{"compound": "HfZrO4", "space_group": "Cmmm", "system": "P on O's site, on the 4g site with 1 Hf + 2 Zr neighbours at a mean 2.10 Å", "method": "r2SCAN", "distance from the P atom to its nearest neighbour, O (charge +5) [Å]": 1.58, "displacement of the P atom from the lattice site (charge +5) [Å]": 1.74, "distance from the P atom to its nearest neighbour, O (charge +3) [Å]": 1.66, "displacement of the P atom from the lattice site (charge +3) [Å]": 1.66, "distance from the P atom to its nearest neighbour, Hf (charge -1) [Å]": 2.42, "displacement of the P atom from the lattice site (charge -1) [Å]": 0.76}
{"compound": "B-ditantalum pentoxide", "system": "P_{O} defect, on the 8f site with 2 Ta neighbours at a mean 1.92 Å", "method": "HSE06", "distance from the P atom to its nearest neighbour, O (charge +7) [Å]": 1.54, "displacement of the P atom from the lattice site (charge +7) [Å]": 1.88, "distance from the P atom to its nearest neighbour, O (charge +5) [Å]": 1.55, "displacement of the P atom from the lattice site (charge +5) [Å]": 1.52, "distance from the P atom to its nearest neighbour, O (charge +3) [Å]": 1.60, "displacement of the P atom from the lattice site (charge +3) [Å]": 1.40}
{"compound": "fluorite ceric oxide", "system": "P_{O} defect", "method": "HSE06", "remark": "this charge state isn't settled", "distance from the P atom to its nearest neighbour, O (charge +7) [Å]": 1.53, "displacement of the P atom from the lattice site (charge +7) [Å]": 1.61, "distance from the P atom to its nearest neighbour, O (charge +5) [Å]": 1.59, "displacement of the P atom from the lattice site (charge +5) [Å]": 0.45, "distance from the P atom to its nearest neighbour, Ce (charge -1) [Å]": 2.56, "displacement of the P atom from the lattice site (charge -1) [Å]": 0.00}
{"compound": "B-diniobium pentoxide", "space_group": "C2/c", "system": "P_{Nb} defect", "method": "r2SCAN", "distance from the P atom to its nearest neighbour, O (charge +4) [Å]": 1.52, "displacement of the P atom from the lattice site (charge +4) [Å]": 0.85, "distance from the P atom to its nearest neighbour, O (charge +2) [Å]": 1.50, "displacement of the P atom from the lattice site (charge +2) [Å]": 0.57, "distance from the P atom to its nearest neighbour, O (charge 0) [Å]": 1.52, "displacement of the P atom from the lattice site (charge 0) [Å]": 0.43}
{"compound": "ferroelectric orthorhombic zirconium(IV) oxide", "system": "P_{Zr} defect", "method": "DD-RSH-CAM", "distance from the P atom to its nearest neighbour, O (charge +1) [Å]": 1.53, "displacement of the P atom from the lattice site (charge +1) [Å]": 0.82, "distance from the P atom to its nearest neighbour, O (charge -1) [Å]": 1.62, "displacement of the P atom from the lattice site (charge -1) [Å]": 0.64}
{"compound": "quartz-type germanium(IV) oxide", "system": "P_{Ge} defect", "method": "r2SCAN", "remark": "this charge state isn't settled", "distance from the P atom to its nearest neighbour, O (charge 0) [Å]": 1.49, "displacement of the P atom from the lattice site (charge 0) [Å]": 0.22}
{"compound": "rhombohedral yttrium oxide fluoride", "system": "P_{i} defect", "method": "DD-RSH-CAM", "remark": "this charge state isn't settled", "distance from the P atom to its nearest neighbour, O (charge +5) [Å]": 1.51, "distance from the P atom to its nearest neighbour, O (charge +3) [Å]": 1.58, "distance from the P atom to its nearest neighbour, O (charge +1) [Å]": 1.66, "distance from the P atom to its nearest neighbour, O (charge -1) [Å]": 1.68, "distance from the P atom to its nearest neighbour, Y (charge -3) [Å]": 2.46}
{"compound": "paratellurite (tellurium(IV) oxide)", "system": "P_{Te} defect", "method": "r2SCAN", "distance from the P atom to its nearest neighbour, O (charge +1) [Å]": 1.51, "displacement of the P atom from the lattice site (charge +1) [Å]": 0.53, "distance from the P atom to its nearest neighbour, O (charge 0) [Å]": 1.48, "displacement of the P atom from the lattice site (charge 0) [Å]": 0.58, "distance from the P atom to its nearest neighbour, O (charge -1) [Å]": 1.46, "displacement of the P atom from the lattice site (charge -1) [Å]": 0.64}